Calculations on an O atom (bonded to 1 In, 1 Ga and 1 Zn; 2.90 Å from the defect) at interstitial H (charge -1; as H on metal; nearest metals Zn at 1.6 Å, Zn at 1.7 Å, In at 3.3 Å, Zn at 3.4 Å and Zn at 3.4 Å) in amorphous InGaZnO4 of low density (5.24 g/cm³) with r2SCAN meta-GGA (remark: not checked against measurements; a learned potential made the glass; usually not the lowest form at this charge; without the cell's charged background, about 0.2 eV higher per unit of positive charge; with the core hole its sign may differ) yield an initial-state O 1s binding-energy shift (relative to its element's mean in the defect-free film) of 0.19 eV and an initial-state O 1s binding-energy shift (relative to the same atom without the defect) of -0.20 eV.